First-principles data

According to SevenNet-0 (machine-learned potential), a neutral Co interstitial in MgCo [Fd-3m] (24-atom cell, Mg-rich) has an E_form of 1.37 eV.
At the rev-vdW-DF2 level, a neutral S-on-Mg antisite in MgTa2S4 [Imm2] (35-atom cell, from the pure elements) (remark: doubtful: it includes the strain energy of another functional's geometry) shows an E_form of 1.89 eV.